DFT results

Task: estimate the PBEsol on r2SCAN+rVV10 geometries result for a short-circuited W(110)/Hf0.5Zr0.5O2(001)/W(110) capacitor with a polar Pca2_1 film (film: 6 cation layers, ordered alloy, single domain, electrodes: BCC W strained to film, interfaces: abrupt, polarization reference: cubic fluorite) (remark: the same calculation in r2SCAN+rVV10 missed its lab check; the film is so thin that its interfaces distort its middle; includes any change in the interface's bonding).
Answer: n-type Schottky barrier for P away from the electrode relative to P toward it -0.22 eV